Calculated properties

crystal, symmetry, case, functional, remark, result
hafnon (hafnium(IV) silicate), -, "Ni atom occupying a Hf lattice site (Ni_Hf), charge -1, spin 3/2, about Cs symmetry, nucleus: Si with 4 O at 1.62 Å, 2.82 Å from the atom with the most spin", HSE06 hybrid DFT, the isotropic part lacks core polarization, ²⁹Si principal hyperfine coupling constant (smallest in magnitude) 4.54 MHz; ²⁹Si principal hyperfine coupling constant (intermediate in magnitude) 5.25 MHz; largest-magnitude principal component of A(²⁹Si) 6.49 MHz
TiBr4 adsorbed on Al-terminated Al3Ti(110) precovered with 7.1 CH3 per nm², -, 1.4 nm² cell, r²SCAN+rVV10//rev-vdW-DF2, "the layer has a lower arrangement that the search missed; the search may have missed a lower arrangement of the layer; the layer is metastable; a rough estimate, and no saddle", "energy barrier for the molecule to penetrate the adlayer, relative to the gas phase 0.80 eV"
"cyclo[C(CHCH3)CHCHCHCH](ads) on CoSi2(110), Co/Si-terminated", -, -, rev-vdW-DF2, -, nearest-neighbour C_ads–Co_surf distance 2.17 angstrom; nearest-neighbour C_ads–Si_surf distance 1.95 angstrom; maximum C-C bond length within the adsorbate 1.59 angstrom
the aqueous cleavage of the Y-O bond of Y(OH)2(H2O)-OSi(OH)3 (a cluster model of a silicate of Y) by H3PO4, -, "3 further explicit waters, etchant at 1 mol/L, a path on which the metal first binds the new group", LC-ωPBE-D3(BJ)/SMD//B3LYP-D4, "this method missed its lab check; the change with temperature is unreliable; the metal has fewer neighbors than in many solids, so may react far more easily than its film; the metal may hold too few waters; ωB97M-V's barriers on metals are below measured ones; forms with a further bridge, which can be much lower, were left out", common logarithm of the transition-state theory (TST) rate per bond per second in 1 molar etchant at 80 °C 6.7; common logarithm of the transition-state theory (TST) rate per bond per second in 1 molar etchant at 160 °C 7.8
zinc blende gallium monophosphide, "F-43m, cubic", "Cd-Si pair (Cd_Ga–Si_Ga), charge 0, Cs symmetry, local vibrational mode: the 3rd highest of 3", RPBE at r²SCAN's lattice, -, harmonic frequency calculated in the 64-atom host supercell with one k-point 451 cm⁻¹
single layer of SnS-type PbSnSeTe with Sn and Se in the upper sublayer and Pb and Te in the lower sublayer, -, "PE phase, fixed FE cell", DFT (PBEsol), not checked against measurements, energy measured from that of the polar phase 43.80 meV per 4-atom cell
"hydroxylated α-Al2O3(0001), with 15.3 bridging OH per nm²", -, "reaction O-H* + O-In(OH)2* → (O)2In(OH)* + H2O (condensation; following O-H* + InMe3 → O-InMe2* + CH4 and then O-InMe2* + H2O → O-InMe(OH)* + CH4 and then O-InMe(OH)* + H2O → O-In(OH)2* + CH4; the grafted In is bonded to one O and two OH of the surface), 1.37 nm² cell", r²SCAN+rVV10, charges from the smooth valence density, Bader charge on the reacting In atom in the transition state 1.90 e
dissociation of adsorbed HCHO to adsorbed HCO and H on Mo(110) with 2.3 preadsorbed acetylacetonate ligands per nm², -, "1.75 nm² cell, acac: acetylacetonate", optB88-vdW//rev-vdW-DF2, the same calculation in rev-vdW-DF2 missed its lab check on clean surfaces' barriers; the layer has a lower arrangement that the search missed; any barrier to entering the layer is left out, transition-state energy relative to the gas-phase reactant -1.59 eV
a single Mo adatom on Al(111) with Mn in a quarter of its top layer, -, -, transition-state theory on RPBE, "not checked against measurements; the search for paths was incomplete; a lower route may have been missed; the adatom is metastable, as it's lower once it enters or rearranges the surface; the adatom is partly embedded, or the surface buckles under it; the added element's arrangement is assumed; the prefactor is assumed, and may be tenfold off", per-path rate constant for adatom exchange with a surface atom at 25 °C 3.6e+06 s⁻¹; per-path rate constant for adatom exchange with a surface atom at 100 °C 8.1e+07 s⁻¹; per-path rate constant for adatom exchange with a surface atom at 250 °C 3e+09 s⁻¹; per-path rate constant for adatom exchange with a surface atom at 400 °C 2.4e+10 s⁻¹
amorphous oxide of In and Ga in the atomic ratio 1:2, -, "O atom (bonded to 1 In and 2 Ga; to 2 In and 2 Ga without the defect; 3.27 Å from the defect) at an O vacancy holding one H (charge -1; as H on metal; the missing O was bonded to 1 In and 2 Ga; nearest metals Ga at 1.8 Å, In at 2.1 Å, Ga at 2.4 Å, In at 3.0 Å and Ga at 3.6 Å)", r2SCAN meta-GGA, "not checked against measurements; a learned potential made the glass; it may ionize in a larger cell; metals trap two of the electrons, and in HSE06 such forms are almost never as stable as charge +1; without the cell's charged background, about 0.2 eV higher per unit of positive charge; with the core hole its sign may differ", "initial-state O 1s binding energy relative to the average for oxygen in the defect-free film 0.21 eV; O 1s BE shift (initial state only, same atom, defective minus pristine) -0.35 eV"
AlN(10-10) passivated with one NH2 group per top-layer Al and one H atom per top-layer N, -, "reaction NH2* + H2O2 → OOH* + NH3 (surface group's replacement), calculated in a cell of 0.93 square nanometers", HSE06-D3(BJ)//r²SCAN+rVV10, not checked against measurements; includes a rearrangement after desorption; other bonds change too, energy change on desorption of the product molecule (adsorbed → gas) -0.72 eV
fragmentation of adsorbed WCl6 into adsorbed WCl5 and one chlorine adatom on the Si-terminated (112) face of tetragonal WSi2 with silicon predeposited at an areal density of 14.5 atoms/nm², -, 1.24 nm² of surface per periodic cell, harmonic transition-state theory on optB88-vdW//rev-vdW-DF2, the same calculation in rev-vdW-DF2 missed its lab check on clean surfaces' barriers; the layer rearranges into a lower form than its reference; the search may have missed a lower arrangement of the layer, "log10 γ at 300 °C, γ = reaction probability per gas-surface collision 0.0"
monolayer boron phosphide on a polar monolayer of α-In2Se3-type Ga2Se3, -, "2×2 on √3×√3 cells, rotated by 30°, the polar layer strained to fit, the polar layer's dipole away from boron phosphide, which lies on its sixfold side", HSE06-D3(BJ) on r²SCAN+rVV10 geometries, not checked against measurements, electric potential of the vacuum above relative to the vacuum below -1.221 V
Ga_As substitutional defect near the Al2O3/In0.5Ga0.5As(001) interface (cation-terminated In0.5Ga0.5As face), -, "2.6 Å into the In0.5Ga0.5As from interface 1, the upper cation-terminated (001) face of In0.5Ga0.5As against Al2O3, at a site bonded to 2 Ga + 2 In, Fermi level at the VBM of In0.5Ga0.5As, against α-Ga and grey As", HISS, one site in one model; includes a wider rearrangement of the stack; not converged with the cell's size; its depth differs with its charge; a hybrid's energy for a metal is a doubtful reference; not checked against measurements, E_form(q = +2) 0.56 eV; E_form(q = +1) 1.34 eV
the gas-phase protolysis In(CH3)2I + HI → In(CH3)I2 + CH4, -, -, ωB97M-V//ωB97X-D3(BJ), -, quantum tunnelling correction factor at 100 °C from the Eckart model for the highest transition state 1.9; quantum tunnelling correction factor at 200 °C from the Eckart model for the highest transition state 1.5; quantum tunnelling correction factor at 300 °C from the Eckart model for the highest transition state 1.3; quantum tunnelling correction factor at 400 °C from the Eckart model for the highest transition state 1.2
C on Ga's site with added H near the interface of Al2O3 on GaN(0001), -, "5.9 Å into the GaN from interface 1, the Ga face, (0001), of GaN against Al2O3", HSE06 hybrid DFT, one site in one model; the passivant doesn't stay bonded at the defect, "net spin moment of the cell at charge +1 1 μB; maximum Hirshfeld spin moment on a single atom (C), charge state +1 0.45 μB"
SiH3Cl* → SiH3* + Cl* step on Si-terminated t-MoSi2(112) at a N(CH3)2 precoverage of 4.0 nm⁻², -, 1.24 nm² of surface per periodic cell, optB88-vdW//rev-vdW-DF2, "the same calculation in rev-vdW-DF2 missed its lab check on clean surfaces' barriers; an adsorbed state may be short-lived; the barrier may be too low, as DFT didn't follow the whole path", reverse reaction barrier with respect to separately adsorbed products 2.02 eV
amorphous SiO2 surface bearing 4.1 OH per square nanometre, -, "etch step (*O)2Si(OH)2 + HF(g) + HF(g) → (*O)2SiF(OH) + HF(g) + H2O(g) (HF replacing OH, with a second HF as the proton's relay), Si site, starting Si-O bonds (Å): 1.60, 1.63, 1.64, 1.64, cell 1.45 nm²", transition-state theory on RPBE//r²SCAN+rVV10, "r2SCAN+rVV10 missed its lab check on barriers; a higher saddle may lie on the way; one patch of a glass that a learned potential made; one site of one small amorphous model; the surface is metastable, as it has a lower form", "base-10 logarithm of the forward rate constant in s⁻¹ at 25 °C, with the adsorbed state as the initial state -6.2; base-10 logarithm of the forward rate constant in s⁻¹ at 250 °C, with the adsorbed state as the initial state 1.6; base-10 logarithm of the forward rate constant in s⁻¹ at 600 °C, with the adsorbed state as the initial state 5.7"
a single Ni adatom on Ru(0001) under 3% of biaxial compression, -, -, r²SCAN+rVV10, not checked against measurements, hopping barrier along the easiest diffusion direction 0.213 eV
cubic yttrium sesquioxide, "Ia-3, cubic", "Co atom occupying an Y lattice site (Co_Y), charge -2, spin 1, on the Y site with 6 O at a mean 2.28 Å, about C1 symmetry, nucleus: Y with 6 O at 2.21 to 2.36 Å, 3.26 Å from the atom with the most spin", HSE06 hybrid DFT, hardly checked against measurements for such a metal; the isotropic part lacks core polarization, ⁸⁹Y isotropic hyperfine coupling constant 3.62 MHz; anisotropic ⁸⁹Y hyperfine parameter b (A∥ = a + 2b) 0.45 MHz
amorphous SiO2 with one OH group per six Si atoms (Si36O75H6 model), -, "one Cl2 molecule, site of lowest insertion energy in one supercell, nearest atom of the unperturbed glass 2.95 Å from its center, tightest contact Cl–O 2.91 Å", rev-vdW-DF2 on r²SCAN+rVV10 geometries, not checked against measurements; the glass is a bond-switching model, "binding energy of the dissolved species in the host (free gas as zero, negative if bound) -0.25 eV"
organosilicate glass (SiCOH) with one methyl group to three Si (modelled as Si30C10O55H30), -, "reaction Si-O + HBr → Si-Br + H-O of one molecule with one Si-O bond, at one 1.65 Å bond picked for a low transition state, with the attacked Si bonded to 3 O and 1 C, and the leaving O to 2 Si at an angle of 122° to the bond", rev-vdW-DF2 on r²SCAN+rVV10 geometries, the same calculation in r2SCAN+rVV10 missed its lab check on reaction energies; the glass is a bond-switching model, "ΔrE relative to the infinitely separated molecule and glass, negative if exoergic 0.27 eV"
gas-phase dissociation CrO2(OEt)2 → CrO(OEt)2 + O, -, -, ωB97M-V//ωB97X-D3(BJ), not checked against measurements; the double hybrid and the other functionals disagree, BDE(0 K) 4.04 eV
initially bare HfO2(-111) (monoclinic phase) + 10.7 HCl/nm² adsorbed, -, "removal of one surface atom as HfCl4(g), simulation cell with a 1.31 nm² cross-section parallel to the surface", rev-vdW-DF2//r²SCAN+rVV10, "not checked against measurements; a rebuilt layer, which a real surface needn't reach; an upper bound", "minimum removal energy over the sites sampled, any ligands coming from the surface 1.29 eV"
a-InGaZnO4 with 6.9 surface OH sites per nm², -, "band of the O-H stretch of hydrogen-bonded OH bonded to Sn (one mode per cell) at the reacting site after the step O-SnMe3* + H2O → O-SnMe2(OH)* + CH4 (earlier: SnMe4 binds at O-H and loses Me as CH4), cell covering 1.2 square nanometres", r²SCAN+rVV10, "one small patch, and a learned potential made the glass; the product may have lower forms", bond length averaged over the stretching bonds 0.981 angstrom; Cartesian interatomic force constant along the bond 41.1 eV/Å²; H···O hydrogen bond distance 1.83 angstrom
amorphous Zn2SiO4 network, -, "reaction Si-O + NH3 → Si-NH2 + H-O of one molecule with one Si-O bond, for cleavage of one typical Si–O bond of length 1.63 Å, Si center bound to 4 O, departing O bound to 1 Si and 2 Zn, angles at O of 124° and 129° to the bond", PBE0-D3(BJ) on r²SCAN+rVV10 geometries, a learned potential made the glass, "calculated Eg (Γ point, unreacted cell without the molecule) 4.79 eV; calculated cell bandgap at the Γ point with the molecule adjacent, prior to reaction 4.72 eV"
MoN, Pnma, "F migration by the interstitial mechanism, at the highest saddle for diffusion in three dimensions, F next to 3 N and 4 Mo, host N displaced off the lattice sites", r2SCAN meta-GGA, -, net Bader charge of fluorine -0.76 e; F Bader volume 7.2 Å³
a-InGaZnO (In:Ga:Zn = 2:3:1), -, "O atom (neighbours Ga at 1.82 Å (which has 4 O), Ga at 1.88 Å (4 O), In at 2.23 Å (6 O); 1.76 Å from the defect) at an O vacancy (charge +2; the missing O was bonded to 1 In and 2 Ga; nearest metals Ga at 1.9 Å, Ga at 2.3 Å, In at 2.5 Å, In at 3.0 Å and Ga at 3.2 Å), spectrum broadened by 1 eV, photon energies calibrated using the experimental ZnO peak", LAK with a full core hole on r²SCAN geometries, such values missed their lab check; a learned potential made the glass, oxygen K-edge XAS onset (0.25 Mb cross-section threshold) 532.54 eV; intensity-weighted mean energy of the O K-edge absorption (528–548 eV) 538.38 eV; energy position of peak 1 of 4 in the O K-edge X-ray absorption near-edge structure 535.1 eV; position of the 2nd of 4 oxygen K-edge absorption peaks 537.4 eV; O K-edge XANES peak position (peak 3 of 4) 540.6 eV; 4th peak energy in O K-XANES (of 4 peaks) 546.8 eV
amorphous In-Ga-Zn oxide (In:Ga:Zn = 3:1:1), -, "Ga atom (bonded to 4 O; 3.20 Å from the defect) at interstitial H (charge -1; as H on metal; nearest metals In at 1.8 Å, In at 2.3 Å, In at 2.7 Å, In at 3.0 Å and Ga at 3.2 Å)", r2SCAN meta-GGA, such values missed their lab check; a learned potential made the glass; usually not the lowest form at this charge, quadrupole interaction constant C_Q of the ⁷¹Ga nucleus -15.6 MHz; ηQ 0.89
reaction Sc(Me-amd)3* → Sc(CH3NC(CH3)NCH2)(Me-amd)2* + H* on Al/Sc-terminated Al3Sc(111) precovered with 6.9 H per nm², -, "2.03 nm² cell, Me-amd: N,N'-dimethylacetamidinate", r²SCAN+rVV10//rev-vdW-DF2, "the same calculation in rev-vdW-DF2 missed its lab check on clean surfaces' barriers; the layer rearranges into a higher form than its reference, and a lower one may exist; the search may have missed a lower arrangement of the layer; it binds differently on the clean surface", ΔETS relative to the clean surface (gas-phase reference for both) 0.98 eV
3C-carborundum, "F-43m, cubic", "Mg atom occupying a C lattice site (Mg_C), uncharged defect, magnesium relaxed away from the ideal site, effectively an interstitial with an adjacent vacancy", r2SCAN meta-GGA, -, Mg displacement from the ideal lattice site 1.35 angstrom
reaction Ir(C2H4)2(acac)* + O* → Ir(C2H4)2* + CH3C(O)2CHC(CH3)O* on Ir(100), -, acac: acetylacetonate, RPBE//rev-vdW-DF2, "the path may rise further; only an estimate, as no saddle converged", activation barrier from reactants adsorbed at infinite separation 1.03 eV